DFT results

compound & case & method & remark & result \\
\hline
aqueous cleavage of the Si-Si bond of Si(BH3⁻)(SiH3)(OH)-SiH3 (a cluster model of silicon with boron) by HF & extra explicit H2O: 3, etchant: 1 mol/L, pathway: direct, no adduct & PBE0-D3(BJ)/SMD//B3LYP-D4 & this method missed its lab check & activation free energy at 25 °C (largest rise from the reactants or any earlier minimum) 103.1 kJ mol⁻¹; log10 of the Eyring rate constant per bond (s⁻¹) at 25 °C and 1 M etchant -5.3 \\
SiO$_{2}$ film on the Si(001) substrate in model 3 & Si atom (bonded to 1 O at 1.64 Å and 3 Si at 2.32 to 2.34 Å; 2.4 Å into the Si from the interface) in a stack & HSE06 & one small model of the interface & IAO partial charge on Si in the ground state 0.47 e \\